First-principles data

We ran GGA-PBEsol on a Sn_In center in delafossite copper indium oxide in R-3m, No. 166 (25% Sn) and found that its lattice constant a is 3.328 Å, its lattice constant c is 17.41 Å, its mean distance from the doped site to its 6 nearest neighbours is 2.144 Å and its change in volume per atom is 1.646 %. When a Sb_Ge center in germanium (Ge) in P-3m1, No. 164 (1 in 36) is calculated with GGA-PBEsol, the lattice constant a is 4.041 Å, the lattice constant c is 6.627 Å, the mean distance from the doped site to its 4 nearest neighbours is 2.650 Å and the change in volume per atom is 1.537 %. We ran r²SCAN on Al6P2AsSb3 in Pmm2, No. 25 and found that its lattice constant a is 4.144 Å, its lattice constant b is 4.146 Å and its lattice constant c is 17.54 Å. We ran GGA-PBE on an In_Si center in TaSiC2 in P63mc, No. 186 (1 in 8) and found that its lattice constant a is 3.263 Å, its lattice constant c is 11.11 Å, its mean distance from the doped site to its 4 nearest neighbours is 2.192 Å and its change in volume per atom is 2.727 %. When PtNiCuAl3 in I4/mmm, No. 139 is calculated with GGA-PBEsol, the lattice constant a is 4.143 Å and the lattice constant c is 18.18 Å. When Ga3P2As in P3m1 is calculated with GGA-PBEsol, the lattice constant a is 3.896 Å, the lattice constant c is 9.543 Å, the density is 4.581 g/cm³, the mean distance to the nearest neighbour is 2.367 Å and the shortest distance between two atoms is 2.351 Å. When a Sn_As center (next to 3 Ga and 1 In) in InGaPAs in P3m1, No. 156 (25% Sn) is calculated with GGA-PBEsol, the lattice constant a is 4.072 Å, the lattice constant c is 13.75 Å, the mean distance from the doped site to its 4 nearest neighbours is 2.696 Å and the change in volume per atom is 2.641 %. We ran r²SCAN on lanthanum dodecaboride (LaB12) in Fm-3m, No. 225 and found that its lattice constant a is 7.627 Å. When Sc3InAl2Sb6 in P4mm, No. 99 is calculated with GGA-PBE, the lattice constant a is 4.093 Å and the lattice constant c is 18.49 Å. When a Ga_Ag center in CaAg in Cmcm, No. 63 (1 in 12) is calculated with GGA-PBE, the lattice constant a is 4.084 Å, the lattice constant b is 11.39 Å, the lattice constant c is 4.679 Å, the mean distance from the doped site to its 9 nearest neighbours is 3.112 Å and the change in volume per atom is -0.296 %. When PdNb2O3S3 in Cm, No. 8 is calculated with PBE+D3(BJ), the lattice constant a is 11.18 Å, the lattice constant b is 3.052 Å, the lattice constant c is 9.234 Å, the density is 5.125 g/cm³, the mean distance to the nearest neighbour is 2.163 Å and the β of the conventional cell is 116.1 °. When Pb substituting for Ge in Co3PdGeSi3 in R3 (1 in 4) is calculated with GGA-PBEsol, the lattice constant a is 6.420 Å, the lattice constant c is 8.102 Å, the mean distance from the doped site to its 13 nearest neighbours is 2.754 Å and the change in volume per atom is 2.984 %.